## (2×2)-O_fcc/Ir(111) at θ_O = 0.25, Cl atom (bonded to Ge; 2.1 Å above the adsorbate-free surface's top heavy atom; one of 2 alike) of intact adsorbed GeCl4, surface concentration Γ = 0.98 nm⁻²
RPBE ΔSCF on r²SCAN+rVV10 geometries results
remark: its lab check passed, but had no case like this; at best metastable, as a reacted form is lower
BE(Cl 2p3/2) relative to the Fermi edge with single-line experimental calibration: 198.28 eV

## gas-phase dissociative ionization e⁻ + SiCl3(NEtMe) → SiCl3⁺ + NEtMe + 2 e⁻
CCSD(T)//ωB97X-D3(BJ) results
remark: not checked against measurements
thermochemical reaction threshold ΔE(0 K): 12.08 eV

## the gas-phase ligand exchange Hf(N(CH3)2)3Cp + Si2H6 → HfH(N(CH3)2)2Cp + CH3N(CH3)SiH2SiH3
transition-state theory with Eckart tunneling on PW6B95-D3(BJ)//ωB97X-D3(BJ) results
remark: not checked against measurements
log₁₀[k∞(100 °C)/(cm³ molec⁻¹ s⁻¹)]: -19.4
log₁₀[k∞(200 °C)/(cm³ molec⁻¹ s⁻¹)]: -18.7
log₁₀[k∞(300 °C)/(cm³ molec⁻¹ s⁻¹)]: -18.2
log₁₀[k∞(400 °C)/(cm³ molec⁻¹ s⁻¹)]: -17.8

## bare GaN(10-10), band of the rock of CH3 bonded to N (the 3rd highest in wavenumber of 3 such; one mode per cell) at the reacting site after the step Hf(NMe2)4 → Hf(NMe2)3* + NMe2*, 1.0 nm² cell
GGA-PBEsol results
remark: the product may have lower forms
harmonic vibrational frequency: 1032 cm-1

## bixbyite indium sesquioxide, Fᵢ defect, net magnetization 1 μB (q = 0), 0 μB (q = -1)
r²SCAN results
remark: one vibration describes it poorly; from an extrapolated curve; such barriers missed their lab check, and real ones can be far lower
electron capture barrier from Marcus theory (initial charge state 0): 0.01 eV

## gaseous NbOF3, name: trifluorooxoniobium
binary-encounter-Bethe (BEB) theory on G0W0 levels//ωB97X-D3(BJ) results
remark: not checked against measurements
total EI cross section (200 eV): 7.97 Å²
total EI cross section (500 eV): 5.24 Å²
total EI cross section (1000 eV): 3.32 Å²

## Q³ α-cristobalite SiO₂(101) surface (4.9 SiOH nm⁻²), band of the Si-O stretch of O bonded to Si and Zn (one mode per cell) at the reacting site after the step O-SiMe3* + ZnEt2 → O-ZnEt* + SiMe3Et (earlier: SiMe3(NMe2) binds at O-H and loses NMe2 as HNMe2), cell area 1.6 nm²
r²SCAN+rVV10 results
remark: such values missed their lab check in r2SCAN+rVV10; the product may have lower forms
harmonic vibrational frequency: 1093 cm-1
harmonic vibrational frequency upon H-to-D isotopic substitution: 1096 cm-1

## HfSiO4 on Si(001), Si dangling bond (backed by two Si and one O) (charge 0; spin moment 1 μB; 0.7 Å into the Si from the interface; nearest its centre are Si at 0.0 Å, O at 1.7 Å and Si at 2.3 Å) in a stack
PBEsol on HSE06 geometries results
remark: atoms' shifts narrowly missed their lab check; one small model of the interface
initial-state contribution to the defect-induced Si 2p binding-energy shift of an atom 0.0 Å from the defect's center: 0.20 eV
initial-state contribution to the defect-induced O 1s binding-energy shift of an atom 1.7 Å from the defect's center: 0.05 eV
mean defect-induced chemical shift of the silicon 2p binding energy (initial state, 2 atoms at 2.3 Å from the defect centre): 0.10 eV
initial-state contribution to the defect-induced Si 2p binding-energy shift of an atom 3.1 Å from the defect's center: -0.01 eV
initial-state contribution to the defect-induced O 1s binding-energy shift of an atom 3.2 Å from the defect's center: 0.03 eV
initial-state contribution to the defect-induced O 1s binding-energy shift of an atom 3.5 Å from the defect's center: -0.02 eV

## single O₂ molecule in an interstitial position in amorphous 1:5 In-Ga oxide, next to a void, where at charge 0 it settles as molecular O₂ in the triplet state, both O atoms lacking bonds to metal cations
HSE06 results
remark: a learned potential made the glass; not checked against measurements, and a related check on crystals missed; one site in one model
transition level ε(2-/0) measured down from the CBM: 0.93 eV
transition level ε(-/0) measured down from the CBM: 1.19 eV
transition level ε(2-/-) measured down from the CBM: 0.67 eV

## disilicon dinitride oxide (Si₂N₂O) [Cmc2₁, No. 36], O_N defect, overall spin moment 0 μB when the defect charge is -1, 1 μB when it is -2, metastable arrangement when it is -1
HSE06 results
remark: one charge is never the lowest (negative U); such barriers missed their lab check, and real ones can be far lower
classical electron-capture energy barrier from the crossing of the configuration-coordinate curves, initial charge -1: 0.29 eV

## C dangling bond on a hollow-site C adatom back-bonded to three Si, near the interface of SiO₂ with the polar (0001) and (000-1) faces of 4H-SiC (model 3), 0.5 Å into the amorphous SiO2 from interface 1, the Si face, (0001), of 4H-SiC against SiO2, total charge 0, reaction: C• + H2 → C-H + H
RPBE results
remark: one path at one site in one model; the reactants have a lower arrangement; the products have a lower arrangement; the same calculation in HSE06 missed its lab check
total-energy change from initial to final state: -0.27 eV

## tantalum disilicide (TaSi₂) [P6₂22, No. 180], Ir_Ta defect, chemical-potential range limited by precipitation of the pure elements or by vacancies forming spontaneously, without other compounds as competing phases
RPBE on r²SCAN geometries results
remark: not checked against measurements
dissolution energy of Ir from bulk Ir (Ta-rich): 1.24 eV
dissolution energy of Ir from bulk Ir (Si-rich): -0.09 eV

## gas-phase ion-pair formation e⁻ + Rh(NMe2) → Rh⁻ + NMe2⁺ (rearranged) + e⁻
r²SCAN-D4//ωB97X-D3(BJ) results
remark: not checked against measurements; an atom's spin-orbit lowering may be too small
thermochemical reaction threshold ΔE(0 K): 7.23 eV

## IrSi [Pnma], Cu migration by the vacancy mechanism, on Si's site, paired with a vacancy of Si, axes b < a < c
PBEsol on r²SCAN geometries results
remark: not checked against measurements
solute–vacancy binding energy (positive = attractive): 0.13 eV

## cubic zinc(II) sulfide, P_S defect, -1 charge state, Td symmetry
PBEsol at r²SCAN's lattice results
P–Zn separation averaged over 4 neighbours of the defect's phosphorus atom (64-site supercell, single-k-point sampling): 2.267 Å

## amorphous In-Ga-Zn oxide (In:Ga:Zn = 1:3:6), O atom (bonded to 1 Ga and 3 Zn; 2.78 Å from the defect) at interstitial H (charge -1; as H on metal; nearest metals Zn at 1.7 Å, Ga at 1.9 Å, Zn at 2.1 Å, Ga at 2.4 Å and Zn at 2.9 Å)
LAK on r²SCAN geometries results
remark: such values missed their lab check; a learned potential made the glass; usually not the lowest form at this charge; the sign means little, as η is near 1
nuclear quadrupole coupling constant C_Q of ¹⁷O: -3.39 MHz

## Ge(110), with one H on each top Ge atom, recoil ejection of H from the surface, kick along the outward normal to the H atom, which has 1 H-Ge bond to the surface and is outermost, 1.36 nm² cell at 0 K, one trajectory after a recoil of 3.397 eV
r²SCAN molecular dynamics results
m(H) within the atomic spheres at t = 2.21 fs: 0.00 μ_B
m(H) within the atomic spheres at t = 4.99 fs: 0.00 μ_B
m(H) within the atomic spheres at t = 8.91 fs: 0.31 μ_B
m(H) within the atomic spheres at t = 14.12 fs: 0.35 μ_B

## a-Al₂O₃/a-In₃GaZn₂O₈ stack, O atom (bonded to 1 H at 0.97 Å and 3 Al at 1.91 to 1.99 Å; bonded to the added H; 4.6 Å into the amorphous Al2O3 from the interface) at interstitial H (charge +1; 3.6 Å into the amorphous Al2O3 from the interface) in a stack
PBEsol ΔSCF on HSE06 geometries results
remark: atoms' shifts narrowly missed their lab check; one small model of the interface; includes a wider rearrangement of the stack
ΔBE (O 1s, same atom, with defect minus without): 3.13 eV
O 1s core-level shift in the initial-state approximation, with respect to the same atom in the absence of the defect: 2.79 eV
ΔEB^final(O 1s), screening term only, vs. the same atom without the defect: 0.34 eV

## metathesis reaction Si(CH₂CH₃)(CH₃)₃ + Zn(C₂H₅)₂ → Si(CH₂CH₃)₂(CH₃)₂ + Zn(C₂H₅)(CH₃) in the gas phase
ωB97M-V//ωB97X-D3(BJ) results
remark: not checked against measurements
enthalpy change of the reaction at 298 K: -10.9 kJ/mol
reaction Gibbs energy ΔrG at 100 °C and 1 bar: -10.4 kJ/mol
reaction Gibbs energy ΔrG at 200 °C and 1 bar: -10.2 kJ/mol
reaction Gibbs energy ΔrG at 300 °C and 1 bar: -10.0 kJ/mol
reaction Gibbs energy ΔrG at 400 °C and 1 bar: -9.7 kJ/mol

## non-crystalline In–Ga–Zn oxide with [In]:[Ga]:[Zn] = 2:1:3, In atom (bonded to 6 O; 3.21 Å from the defect) at interstitial H (charge -1; as H on metal; nearest metals Zn at 1.7 Å, In at 1.8 Å, Zn at 2.7 Å, Zn at 2.8 Å and Zn at 3.0 Å)
r²SCAN results
remark: such values missed their lab check, which had only other elements; a learned potential made the glass; usually not the lowest form at this charge; includes a lasting rearrangement of the glass
indium-115 quadrupolar coupling C_Q: 89 MHz
EFG asymmetry parameter η: 0.41

## regular near-interface Si-Si bond in SiO₂/Si(001) after N addition (model 2), 1.9 Å deep in Si, measured from interface 1
r²SCAN results
remark: one site in one model; its rebonding leaves an atom further out short of a bond; the same calculation in HSE06 missed its lab check
defect level (0/-1) above EV of silicon: 0.75 eV

## 2H-aluminum nitride, Hf_Al-Hf_Al pair, charge 0, spin 1, about Cs symmetry, nucleus: Al with 4 N at 1.84 to 1.90 Å, 3.19 Å from the atom with the most spin, mean of 2 alike
r²SCAN on HSE06 geometries results
remark: the ground state is unsure; the isotropic part lacks core polarization
isotropic component of the aluminum-27 hyperfine interaction: 23.2 MHz
²⁷Al anisotropic hyperfine constant b (A∥ = a + 2b): 1.34 MHz

## bare (1̄11) surface of monoclinic HfO₂, band of the umbrella of CH3 bonded to Si (2 modes per cell) at the reacting site after the step SiMe2(NMe2)2 → SiMe2(NMe2)* + NMe2*, cell area 1.3 nm²
r²SCAN+rVV10 results
remark: not checked against measurements; the product may have lower forms
out-of-plane IR intensity per cell: 9.8 km/mol

## reactant complex of the gas-phase ligand exchange Ti(CH3)CpCl2 + Al(CH3)3 → Ti(CH3)2CpCl + Al(CH3)2Cl, singlet spin state
PW6B95-D3(BJ)//ωB97X-D3(BJ) results
remark: not checked against measurements
enthalpy change from the free reactants at 298 K: -44.3 kJ/mol

## gallium zinc oxide (amorphous, 1 Ga per 2 Zn), Zn atom (with a share of the trapped electrons; neighbours O at 1.93, 2.03 and 2.07 Å; nearest metal Zn at 2.40 Å; 1.83 Å from the defect) at an O vacancy (charge 0; the missing O was bonded to 1 Ga and 3 Zn; nearest metals Zn at 1.7 Å, Zn at 1.8 Å, Zn at 1.9 Å, Ga at 3.0 Å and Zn at 3.2 Å)
r²SCAN results
remark: a learned potential made the glass; includes a lasting rearrangement of the glass
Δns in the atomic sphere relative to the same atom without the defect: 0.08

## short-circuited Ru(0001)/Hf₀.₅Zr₀.₅O₂(111)/Ru(0001) capacitor with a polar Pca2_1 film, 6 cation planes thick, ordered alloy, hcp Ru strained to fit the film, abrupt single-domain model, polarization counted from cubic fluorite, with Hf in place of all the outermost cations at its top interface, polarized toward the top interface
TASK on r²SCAN+rVV10 geometries results
remark: not checked against measurements
change in the top electron barrier on going from the stoichiometric to the off-stoichiometric interface: -0.10 eV

## IGZO (InGaZnO₄) [P2/m, No. 10], W_In-V_Zn pair, Ga and Zn ordered in rows, charge 0, spin 1/2, on the In site with 6 O at a mean 2.19 Å, about C1 symmetry, nucleus: W with 7 O at 1.87 to 2.60 Å, part of the defect and with the most spin
r²SCAN on HSE06 geometries results
remark: transition-metal guests' couplings missed their lab check; sensitive to the k-mesh; the orbital term is left out, and may be large; the isotropic part lacks core polarization; in a test radical the isotropic part was over 25% off the all-electron value
¹⁸³W anisotropic HFCC (A∥ − A_iso)/2: -29.1 MHz

## added oxygen atom in amorphous WN, without quantum tunnelling, averaged across cells
RPBE + harmonic transition-state theory on rescaled r²SCAN geometries and vibrations results
remark: not checked against measurements; one hop may have a higher saddle; an unconverged hop may be higher; mostly host atoms move at a saddle, so the prefactor is poor; leaves out a cell with no converged saddle; for H in metallic glasses such barriers are mostly above the measured ones; a learned potential made the glass; may be off by several orders of magnitude
base-10 logarithm of the diffusivity in m²/s at 25 °C: -46.5
base-10 logarithm of the diffusivity in m²/s at 100 °C: -38.5
base-10 logarithm of the diffusivity in m²/s at 400 °C: -24.3

## Al3Ti [I4/mmm], interstitial N next to a vacancy of Al, vacancy on the 2b Al site, D022 structure
RPBE results
remark: not checked against measurements
ΔEf relative to the most stable N site (Al-rich limit set by E_f = 0 for a native defect): 1.47 eV
ΔEf relative to the most stable N site (Ti-rich limit set by E_f = 0 for a native defect): 0.87 eV
formation energy above that of the most favorable N site, for chemical potentials at the middle of their allowed range: 1.17 eV

## a single Mg adatom on Rh(111)
GGA-PBEsol results
closest Rh separation at the diffusion saddle point (lowest-barrier hop): 2.51 Å
height above the topmost atom of the clean surface at the saddle point of the lowest-barrier hop: 2.07 Å
Bader charge at the transition state of the lowest-barrier hop: 1.22 e
absolute Hirshfeld spin moment of the adatom at the saddle point of the easiest hop: 0.00 μ_B

## surface step CHCHCHCHC* → CHCHCHC* + CH* on aluminum/copper-terminated η2-CuAl(001), cell axes b < c < a
rev-vdW-DF2 results
C–C distance at the transition state (breaking bond): 2.57 Å
magnitude of the imaginary frequency at the transition state in the rigid-slab approximation: 110 cm-1
net Bader charge of the adsorbate at the transition state: -3.55 e
ZPE correction to the forward barrier: -0.13 eV

## amorphous In-Ga-Zn oxide (In:Ga:Zn = 1:1:4), Zn atom (bonded to 4 O; 2.45 Å from the defect) at an O vacancy with one H 2.1 Å away (charge -1; as H on metal; the missing O was bonded to 1 Ga and 2 Zn; the metals nearest to the vacant site are Ga at 1.5 Å, Zn at 1.6 Å, Zn at 1.9 Å, Ga at 3.3 Å and Zn at 3.4 Å)
r²SCAN results
remark: not checked against measurements; a learned potential made the glass; it may ionize in a larger cell; metals trap two of the electrons, and in HSE06 such forms are almost never as stable as charge +1; without the cell's charged background, about 0.2 eV higher per unit of positive charge; with the core hole its sign may differ
Zn 1s BE shift (initial state only) vs. mean Zn BE of the defect-free film: -0.36 eV
Zn 1s binding energy shift without final-state effects, relative to the same atom in the absence of the defect: 0.05 eV